Simulation summary

With HSE06 hybrid DFT, we obtain for interstitial B in 4H-SiC in P63mc (4H polytype, charge +2, spin 1/2, about C3v symmetry, nucleus: C with 4 Si at 1.88 to 1.90 Å, 4.22 Å from the atom with the most spin, mean of 3 alike) a principal ¹³C hyperfine coupling constant of smallest magnitude of 22.2 MHz, a principal ¹³C hyperfine coupling constant of intermediate magnitude of 22.3 MHz, a ¹³C hyperfine tensor eigenvalue with the largest absolute value of 29.6 MHz and a core-polarization contribution to the ¹³C isotropic hyperfine coupling constant of -2.14 MHz.